Sc6P3SeS2 (C2/m)
functional: DFT-r2SCAN
shear modulus μ: 68.7 GPa
tensile modulus: 167 GPa
Poisson ratio: 0.22
crystallographic density D_x: 3.73 g/cc
bulk modulus (K): 98.7 GPa
universal elastic anisotropy index: 0.35

BiMn2O2(PO4) (Pnma, orthorhombic)
functional: r2SCAN+U shifted to the HSE06 gap
n_a(589 nm): 1.91
real part of the refractive index for E ∥ b at 589 nm: 1.98
refractive index along the c axis at 589 nm: 1.97

LaRhSi (P4/nmm, tetragonal)
functional: DFT-r2SCAN
volume: 22.1 A^3/atom

C8H20Br4N2Pb (P21/c, monoclinic)
functional: r2SCAN+rVV10
ΔH_f: -0.36 eV atom⁻¹

NbNi3P2 (Pm)
functional: DFT-r2SCAN
ΔH_f: -0.69 eV atom⁻¹

VRhPt2 (Ama2)
functional: DFT-r2SCAN
volume: 14.3 A^3/atom

LaNi2SnAs (P4/nmm, tetragonal)
functional: DFT-r2SCAN
number of electrons in occupied 4p states per As atom: 3.6
occupied As 4p band center relative to the Fermi level: -3.86 eV

MgPt9In2 (P4/mmm, tetragonal)
functional: DFT-r2SCAN
ΔH_f: -0.49 eV atom⁻¹

CsBaB3O6 (P321)
functional: DFT-r2SCAN
elastic stiffness C11: 95.1 GPa
elastic stiffness C12: 42.3 GPa
elastic stiffness C13: 16.9 GPa
elastic stiffness C33: 48.7 GPa
elastic stiffness C44: 7.1 GPa
elastic stiffness C14: -1.0 GPa

CaLa2BiO6 (R3, rhombohedral)
functional: DFT-HSE06
calculated electronic band gap: 1.20 eV

Ba3Ag4In4 (C2/m, monoclinic)
functional: DFT-r2SCAN
unscreened intraband plasma energy: 3.42 eV
smallest eigenvalue of the unscreened plasma frequency tensor: 2.52 eV
first (lowest) plasmon energy: 8.92 eV
−ε_1/ε_2 at 633 nm: 0.82
absorptance averaged over the solar spectrum in the opaque limit: 39 %
T_lum (film thickness 10 nm): 46 %

CaSn2F6 (P-1, triclinic)
functional: r2SCAN+rVV10
pressure coefficient of the band gap dE_g/dP: -124 meV/GPa
calculated band-gap deformation potential dE_g/d ln V: 3.40 eV
calculated dE_g^dir/d ln V: 3.70 eV
bulk modulus (K): 27.5 GPa